Calculated properties

MACE-MPA-0 (machine-learned potential) run on Cs₂CdSe₂ (space group Ibam) finished: volume = 40.0 Å³ per atom
PBEsol run on Y₃Au₂Ga (space group P4/mmm), +1.5% [100] uniaxial strain, lateral dimensions fixed finished: lowest zone-centre optic mode frequency (negative when imaginary) = 45.48 cm-1
PET-OMAD-S (machine-learned potential) run on BaZn3Ga (space group I4mm) finished: B_0 = 49 GPa
r2SCAN run on TaAu (space group P4/nmm), uniaxial strain ∥ [100]: -2.4% finished: volume = 17.5 Å³ per atom
HSE12s run on ScZr₄Mg (space group Cmmm) finished: calculated energy band gap = 0.00 eV
r2SCAN run on CsAgC₂ (space group P4₂/mmc) finished: volume = 30.3 Å³ per atom
r2SCAN+rVV10 run on W₂CoCu (space group Pmm2), same cell size and shape as W₂CoPt finished: near-Fermi-level density of states (DOS, window half-width ≈ 0.2 eV) = 0.756 states/eV per atom, ⟨v_F⟩ = 3.445 10⁵ m/s
Stillinger-Weber (force field) run on Hg4Se3S (space group Amm2), at 3 GPa finished: volume = 27.8 Å³ per atom